Within transition-state theory on r2SCAN+rVV10, the reaction O-H* + TiCl4 → O-TiCl3* + HCl on TiN(111), with a full layer of O in the places of the next N, and H on one O in three (0.93 nm² cell, gas at 10 Pa) (remark: this method missed its lab check on sticking probabilities; a structure isn't fully relaxed) is found to have a Arrhenius activation energy of the reaction from the adsorbed state (250 °C) of 0.53 eV, a log10 of the prefactor of the reaction from the adsorbed state in s⁻¹ (250 °C) of 13.8, a log10 of the rate constant of the reaction from the adsorbed state in s⁻¹ (250 °C) of 8.7, a log10 of the reverse rate constant in s⁻¹ (250 °C) of 9.6 and a log10 of the reaction probability per collision (250 °C) of -0.7.
Cu-for-Ni substitution at the (101) twin interface in MnP-type NiSi (energetically preferred site, 1.01 nm² of boundary area per solute atom) was studied in r2SCAN, where its shortest Cu-Si distance from the solute equals 2.31 Å, its shortest Cu-Ni distance from the solute equals 2.53 Å, its Bader charge of the Cu solute equals -0.05 e and its Voronoi volume of the Cu solute equals 13.5 Å³.
Within r2SCAN+rVV10, H2S on the clean bixbyite In2O3(111) surface (not dissociated, surface concentration 0.56E14 cm-2) (remark: at best metastable, as a reacted form is lower in r2SCAN+rVV10) is found to have a deformation energy of the surface of 0.06 eV, a deformation energy of the adsorbate of 0.00 eV, an interaction energy of the deformed adsorbate and surface of -0.77 eV, a nonlocal dispersion term of the adsorption energy of -0.16 eV, a zero-point energy change on adsorption of 0.06 eV and a highest harmonic wavenumber of the adsorbate of 2619 cm-1.
Within r2SCAN, an O atom (bonded to 1 In, 1 Ga and 1 Zn; 2.71 Å from the defect) at interstitial H (charge -1; as H on metal; nearest metals In at 1.8 Å, In at 2.0 Å, Ga at 3.0 Å, Ga at 3.0 Å and In at 3.1 Å) in am-InGaZnO4 (remark: such values missed their lab check; a learned potential made the glass; usually not the lowest form at this charge; includes a lasting rearrangement of the glass; the sign means little, as η is near 1) is found to have a quadrupole coupling C_Q of ¹⁷O of 4.59 MHz and a field-gradient asymmetry η of 0.96.
Within transition-state theory on HSE06-D3(BJ)//r2SCAN+rVV10, HfI4 adsorbed on a full inhibitor layer of butanethiol (bound by BuSH + OH* → C4H9S* + H2O; 3.3 per nm²) on a-HfO2 slab with 6.7 surface OH per nm² (cell footprint 1.19 nm², gas pressure set to 10 Pa) (remark: not checked against measurements; one patch of a glass that a learned potential made; with estimated vibrations) is found to have a log10 of the equilibrium fractional coverage by the intact molecule, ignoring reactions (250 °C) of 0.0.
Within optB88-vdW on rev-vdW-DF2 geometries, an ordered monolayer of the alkyne C12H5F17 (R-C≡CH → RCC* + ½ H2, R = 1H,1H,2H,2H-perfluorodecyl) on bare (110)-oriented molybdenum surface (areal density 2.38 nm⁻², 1-molecule supercell) (remark: this kind of calculation missed its lab check; such changes were mostly too negative; noisy by about 0.05 eV) is found to have a change in work function on coating of 0.04 eV.
gaseous Si(OMe)2(OEt) (name: ethoxodimethoxosilicon) was studied in ωB97M-V without VV10//ωB97X-D3(BJ) (remark: not checked against measurements), where its mean static electronic polarizability equals 13.9 Å³.
Within HSE06 on r2SCAN+rVV10 geometries, a bilayer of PtSSe (S-Pt-Se from the bottom) on H-MoTe2 in AbA CaB stacking (sites lettered from the bottom, anions in capitals, strained to a common lattice) (remark: not checked against measurements) is found to have a valence band maximum relative to the vacuum above (at K) of -4.665 eV, a share of the valence band maximum on layer 1 from the bottom of 98 %, a share of the valence band maximum on layer 2 from the bottom of 2 %, a conduction band minimum relative to the vacuum above (at 0.73 of the way from Γ to K) of -3.915 eV, a share of the conduction band minimum on layer 1 from the bottom of 4 % and a share of the conduction band minimum on layer 2 from the bottom of 96 %.
Within transition-state theory on r2SCAN+rVV10, the reaction CH3(g) + H* → CH4(g) (abstraction by a radical) at a surface Si atom on H-covered 3C-SiC(001)-2×1 (1.52 nm² supercell) (remark: this method missed its lab check on barriers) is found to have a log10 of the rate of crossing the barrier in s⁻¹ (from the gas at 1 Torr, per free site, 1100 °C) of 3.8, a log10 of the rate of crossing the barrier in s⁻¹ (from the gas at 1 Torr, per free site, 1350 °C) of 4.0 and a log10 of the rate of crossing the barrier in s⁻¹ (from the gas at 1 Torr, per free site, 1600 °C) of 4.1.
the gas-phase reaction Si(OMe)3(OSiH3) → Si(OMe)3 + OSiH3 was studied in ωB97M-V//PBE0-D3(BJ) (remark: not checked against measurements), where its bond dissociation enthalpy at 298 K equals 598.6 kJ/mol, its Gibbs energy of reaction at 298 K and 1 bar equals 546 kJ/mol, its Gibbs energy of reaction at 500 K and 1 bar equals 509 kJ/mol and its Gibbs energy of reaction at 700 K and 1 bar equals 471 kJ/mol.
Within ωB97X-D3(BJ), gaseous GeMeI3⁻ (doublet, anion of: triiodo(methyl)germane) is found to have a zero-point energy of 1.047 eV, a lowest harmonic wavenumber of 12 cm-1 and a highest harmonic wavenumber of 3172 cm-1.
a single Cu adatom at an Ni-substituted B-type step of Cu(111), with every second edge atom replaced by Ni was studied in transition-state theory on PBEsol with r2SCAN+rVV10's prefactor (remark: the same calculation in r2SCAN+rVV10 missed its lab check on barriers; the added element's arrangement is assumed; the prefactor is assumed, and may be tenfold off), where its rate per path of descending the step by exchange (25 °C) equals 1.1e+07 s⁻¹, its rate per path of descending the step by exchange (100 °C) equals 1.2e+08 s⁻¹, its rate per path of descending the step by exchange (250 °C) equals 2e+09 s⁻¹ and its rate per path of descending the step by exchange (400 °C) equals 9.1e+09 s⁻¹.
the bcc Mo(110) / one sheet of graphene / CsCl-type NiAl(110) junction (listed bottom to top, matched 19:26:12 in surface cells, largest strain 2.5%, twist angles 5° then 8° between close-packed rows of neighbouring layers, using the sheet's zigzag rows) was studied in r2SCAN + Landauer transport (remark: this method missed its lab check on sharp joins of pure metals; an idealized interface), where its specific resistance equals 11.9 fΩ m², its mean electron reflection probability (incident from the lower Mo) equals 93.1 %, its mean electron reflection probability (incident from the upper NiAl) equals 92.5 % and its Landauer conductance per area equals 0.07808 ×10¹⁵ S/m².
Al,Ce-codoped polar orthorhombic (Pca2_1) HfO2 with Al on 6.25% and Ce on 3.12% of the cation sites and compensating vacancies on 1.56% of the O sites (stress-free, Hf29Al2CeO63 SQS supercell, one configuration) was studied in LDA, where its mean static permittivity (at fixed strain) equals 23.1, its static permittivity along the long axis a (at fixed strain) equals 19.7, its static permittivity along b (at fixed strain) equals 24.8 and its static permittivity along the polar axis c (at fixed strain) equals 24.7.
the first intermediate in the aqueous cleavage of the Si-N bond of Si(NHSiH3)(NH2)2-NHSiH3 (a cluster model of silicon nitride) by F⁻ (3 further explicit waters, etchant at 1 mol/L, associative path; at this point: adduct) was studied in B3LYP-D4/C-PCM, where its Si-N distance (bond to the leaving group) equals 1.755 Å, its Si-F distance (new bond) equals 1.829 Å and its angle between the new bond and the bond to the leaving group equals 86 degrees.
Within HSE06, N on O's site next to interstitial H in HfSiO4 in I41/amd (charge +1, spin 1/2, about C1 symmetry, nucleus: O with 1 Si at 1.63 Å and 2 Hf at 2.14 to 2.30 Å, 2.5 Å from the atom with the most spin) (remark: this charge is never the stable one) is found to have a net p spin on the atom (in its PAW sphere) of 0.075 electrons.
Within r2SCAN + SOC, Mo2SbS2 in P21/m (r2SCAN structure, axes b < a < c) is found to have a product ρλ of resistivity and mean free path (constant mean free path, from the conductivity's mean over directions) of 28.0 ×10⁻¹⁶ Ω m².
the reaction Ru(CH3C(O)CC(CH3)O)(acac)2* → Ru(acac)2* + CH3C(O)CC(CH3)O* on Ru/Si-terminated CsCl-type RuSi(110) (acac: acetylacetonate) was studied in harmonic transition-state theory on RPBE//rev-vdW-DF2, where its log10 of the forward rate constant in s⁻¹ (200 °C) equals 9.1, its log10 of the forward rate constant in s⁻¹ (300 °C) equals 9.8, its log10 of the forward rate constant in s⁻¹ (400 °C) equals 10.3 and its log10 of the backward rate constant in s⁻¹ (300 °C, per site at unit coverages) equals 6.4.
The (10-13) face of vanadium disilicide (VSi2) in P6_222 (outer planes as cut: V2/Si/Si2/V at depths of 0.0/0.3/0.6/0.9 Å) was studied in r2SCAN+rVV10//rev-vdW-DF2 (remark: not checked against measurements), where its surface energy (at mid-range chemical potentials) equals 3.04 J/m².
Within LAK on r2SCAN geometries, a Zn atom (bonded to 3 O; to 4 O without the defect; 1.78 Å from the defect) at an O vacancy (charge 0; the missing O was bonded to 1 In and 3 Zn; nearest metals Zn at 1.8 Å, Zn at 1.8 Å, Zn at 1.8 Å, In at 2.2 Å and Zn at 3.1 Å) in amorphous ternary oxide containing indium and zinc in a mole ratio of 1 to 3 (remark: such values missed their lab check; a learned potential made the glass; includes a lasting rearrangement of the glass) is found to have a quadrupole coupling C_Q of ⁶⁷Zn of 15.5 MHz.
H2O adsorbed on Ru(10-15) precovered with 1.8 acac per nm² (1.69 nm² cell, acac: acetylacetonate) was studied in RPBE//rev-vdW-DF2 (remark: the same calculation in rev-vdW-DF2 missed its lab check on clean surfaces; the clean surface's cell may differ in width), where its change in adsorption energy from the clean surface (positive if weaker) equals -0.14 eV.
Within harmonic transition-state theory on RPBE//rev-vdW-DF2, the elementary step AlH2(CH3)* → AlH2* + CH3* on CoAl(110) with mixed Al/Co termination (remark: no saddle, as the path falls straight to the products) is found to have a log10 of the forward rate constant in s⁻¹ (200 °C) of -2.9, a log10 of the forward rate constant in s⁻¹ (300 °C) of -0.4, a log10 of the forward rate constant in s⁻¹ (400 °C) of 1.3, a log10 of the backward rate constant in s⁻¹ (300 °C, per site at unit coverages) of 8.5 and a log10 of the reaction probability per collision from the gas (300 °C) of 0.0.
Within rev-vdW-DF2, an ordered monolayer of the thiol C11H24S (R-SH → RS* + H*, R = undecyl, H* on a surface anion) on clean anatase TiO2(101) surface (areal density 2.58 nm⁻², 1-molecule supercell) (remark: this kind of calculation missed its lab check; such changes were mostly too negative; protons moved, so the layer isn't quite the equation's product) is found to have a change in work function on coating (the step in the vacuum level, with no band bending) of -1.32 eV.
an isolated pair of neutral Mg and Kr atoms (lowest electronic state found, spin-unrestricted) was studied in scalar-relativistic r2SCAN, where its net number of unpaired spins (0.2 Å apart) equals 2, its net number of unpaired spins (0.25 Å apart) equals 2, its net number of unpaired spins (0.7 Å apart) equals 2, its net number of unpaired spins (0.8 Å apart) equals 0.00, its net number of unpaired spins (0.9 Å apart) equals 0.00 and its net number of unpaired spins (1 Å apart) equals 0.00.
the dissociation of adsorbed CHOH into adsorbed COH and H on Rh(111) was studied in optB88-vdW//rev-vdW-DF2 (remark: not checked against measurements), where its reaction energy (each species adsorbed separately) equals -0.78 eV.
gaseous V(NtBu)(OMe)3 was studied in PBE0-D3(BJ), where its V-N distance (centre to ligand) equals 1.611 Å, its V-O distance (centre to ligand) equals 1.769 Å, its intrinsic atomic orbital charge on the central V equals 1.39 e and its Bader charge on the central V equals 2.18 e.
the gas-phase reaction InCl2(Me-amd) → InCl(Me-amd) + Cl (Me-amd: N,N'-dimethylacetamidinato) was studied in a collision-limit estimate on ωB97M-V//PBE0-D3(BJ) (remark: not checked against measurements), where its log10 of an upper bound on the high-pressure rate constant in s⁻¹ (200 °C) equals -26.9, its log10 of an upper bound on the high-pressure rate constant in s⁻¹ (300 °C) equals -19.2 and its log10 of an upper bound on the high-pressure rate constant in s⁻¹ (400 °C) equals -13.8.
the gas-phase dissociation SnHMe2 → SnMe2 + H was studied in PBE0-D3(BJ)//ωB97X-D3(BJ) (remark: not checked against measurements), where its bond dissociation energy at 0 K equals 1.94 eV.
Within r2SCAN, an O atom (bonded to 2 In and 1 Zn; 3.45 Å from the defect) at interstitial H (charge +1; as a hydroxyl; nearest metals In at 2.5 Å, Ga at 2.7 Å, In at 2.7 Å, In at 2.9 Å and Ga at 2.9 Å) in amorphous mixed oxide of indium, gallium and zinc in the atomic proportions 2:1:2 (remark: such values missed their lab check; a learned potential made the glass) is found to have a quadrupole coupling C_Q of ¹⁷O of -4.75 MHz and a field-gradient asymmetry η of 0.75.
an unsupported (0001) nanosheet of 2 cation layers taken from the wurtzite polymorph of ZnO (P6_3mc) (bare, faces named by its polarization as cut) was studied in r2SCAN+rVV10 (remark: not checked against measurements; the film left that phase as it relaxed, and what it became depends on the search), where its spacing between cation layers 1 and 2 (counted from the polarization's positive face) equals 2.318 Å.
Within LDA, Pca2₁ Hf0.5Zr0.5O2 with 6.25% Gd on cation sites, compensated by vacancies on 1.56% of O sites ((111) film with εxx = εyy = -3% in the film plane, one Hf15Zr15Gd2O63 SQS supercell, homogeneous reversal, former spacer layers carrying the polarization afterwards and former polar layers acting as spacers) (remark: the same calculation in r2SCAN+rVV10 missed its lab check; real films switch at far lower fields) is found to have an intrinsic coercive field from the path's steepest slope (forward) of 9.8 MV/cm and an intrinsic coercive field from the path's steepest slope (backward) of 7.1 MV/cm.
SiF2-Si bond cleavage on model Si(100) (edge of a Si10 cage, H caps, etching species: HF, solvent: water) (3 extra explicit H2O, [etchant] = 1 M, associative pathway) was studied in ωB97M-V/SMD//B3LYP-D4 (remark: this method missed its lab check; in ωB97M-V/SMD it lies below a neighboring minimum, so is no barrier from that side), where its Gibbs energy of the first transition state relative to the separated reactants (Si-F forms and H transfer, 25 °C) equals 27.9 kJ/mol.